Calculated properties

- beta-Si3N4 (P63/m), vacancy of N, charge 0, spin 1/2, on the N site with 3 Si at a mean 1.73 Å, about Cs symmetry, nucleus: N with 3 Si at 1.73 Å, 1.73 Å from the atom with the most spin: r²SCAN on HSE06 geometries e²Qq/h (¹⁴N) -2.11 MHz, net spin within the atom's Voronoi cell 0.072 electrons
- dissociative electron attachment to gas-phase CH3I yielding H⁻ and CH2I: r²SCAN-D4//ωB97X-D3(BJ) (remark: not checked against measurements) thermochemical reaction threshold ΔE(0 K) 3.39 eV
- clean NiAl(110) surface, O atom (bonded to C and Si, and to Al of the surface; O-C 1.44 Å, O-Si 1.95 Å, O-surface Al 1.85 Å; one of 2 alike) of intact adsorbed Si(OEt)4, 1.08 nm⁻² coverage: PBEsol ΔSCF on r²SCAN+rVV10 geometries (remark: not checked against measurements; partly dissociated, with a bond stretched by over 18%) core-level O 1s binding-energy shift (relative to O bonded to C and Si in gaseous Si(OEt)4, after adding the adsorbate-free surface's work function) -1.01 eV
- CH3CHCHCH2(a) → CH2CHCHCH2(a) + H(a) on the Rh(211) facet: r²SCAN+rVV10//rev-vdW-DF2 (remark: not checked against measurements; the slab's lower magnetic state isn't used) reaction energy E_rxn, non-interacting separate adsorbates -0.46 eV